r2SCAN+rVV10 run on ZrVTe4 (zirconium vanadium telluride) [Pc] finished: formation enthalpy = -0.77 eV atom⁻¹
DFT-r2SCAN run on ScTi3N5 (scandium titanium nitride) [Pbam] finished: formation enthalpy = -1.75 eV atom⁻¹
r2SCAN+rVV10 run on In2SbTe5 [P1] finished: formation enthalpy = -0.28 eV atom⁻¹
DFT-r2SCAN run on Be2AlO2N [P6_3mc] finished: formation enthalpy = -2.36 eV atom⁻¹
DFT-r2SCAN run on Ba2SrFeN3 [P-1] finished: formation enthalpy = -0.75 eV atom⁻¹
r2SCAN+rVV10 run on Pb5Po2S3 [R-3m] finished: formation enthalpy = -0.46 eV atom⁻¹
DFT-r2SCAN run on PtAlNbO6 (platinum aluminum niobium oxide) [P1] finished: formation enthalpy = -2.22 eV atom⁻¹
DFT-r2SCAN run on GeIrO4 [P2_1/c] finished: formation enthalpy = -1.37 eV atom⁻¹
r2SCAN+rVV10 run on Al2Te3 (aluminum telluride) [P3m1] finished: formation enthalpy = -0.49 eV atom⁻¹ [measured: Al2Te3 (phase not stated): formation enthalpy = -78 kcal/mol, or -0.676 eV/atom (298 K, combustion microbomb calorimetry)]
r2SCAN+rVV10 run on Cu3AgPO2 [P1] finished: formation enthalpy = -0.80 eV atom⁻¹
DFT-r2SCAN run on Sr4S3 (strontium sulfide) [I-43d] finished: formation enthalpy = -1.75 eV atom⁻¹
DFT-r2SCAN run on YMo4N5 (yttrium molybdenum nitride) [Pca2_1] finished: formation enthalpy = -0.83 eV atom⁻¹